Formula  Case  Theory  Remark  E$_{opt}$(+2 → +1) above E$_{V}$ of 4H-SiC [eV]  E$_{relax}$ after vertical transition (+2 → +1) [eV]  ΔQ (+2/+1) [amu^½ Å]
substitutional C on the Si site near the SiO$_{2}$/4H-SiC(1-100) interface  1.1 Å into the 4H-SiC from interface 1, at a site bonded to 3 C + 1 O  HSE06  one site in one model; a metastable level; includes a wider rearrangement of the stack; its rebonding leaves an atom further out short of a bond; this method missed its lab check; includes rebonding  1.74  1.55  11.7
O vacancy close to the interface between Al$_{2}$O$_{3}$ and 4H-SiC(0001)  0.5 Å into the amorphous Al2O3 from interface 2, the C face, (000-1), of 4H-SiC against Al2O3, at a site bonded to 1 Al + 1 C  HSE06  one site in one model; one charge is only metastable; a lower structure may be missing; this method missed its lab check  0.09  0.43  1.2